First-principles data

Task: estimate the DFT-HSE06 result for an O vacancy with Mg in place of Hf beside it near the interface of monoclinic HfO2(001) on amorphous SiO2 (0.2 Å into the monoclinic HfO2 from interface 1) (remark: one site in one model; the defect moves or rebonds away from this site; a nearby site is lower; a lower state of another sort isn't counted; involves a charge at which the stack's own anions bond to each other; this method missed its lab check).
Answer: ε(+2/0) − E_VBM (monoclinic HfO₂) 1.97 eV